{"formula": "CrNbO4", "sg": "P2/c, monoclinic", "xc": "r²SCAN+U", "largest spin moment within a sphere [μB]": 2.43}
{"formula": "Cs2NaPuBr6", "sg": "Fm-3m, cubic", "xc": "r²SCAN+rVV10 shifted to the HSE06 gap", "refractive index at long wavelengths": 1.68, "electronic permittivity": 2.83, "refractive index at 589 nm": 1.71, "Abbe number": 45, "onset of direct absorption at 1 per μm [eV]": 4.12, "calculated onset above band gap [eV]": 0.58}
{"formula": "Co5MnO12", "sg": "C2/m", "xc": "r²SCAN+U+rVV10", "nearest neighbours (Co–O) [Å]": 1.86, "nearest neighbours (Mn–O) [Å]": 1.89}
{"formula": "α-eucryptite (LiAlSiO4)", "xc": "DFT (r2SCAN)", "electron effective mass [m_e]": 0.51}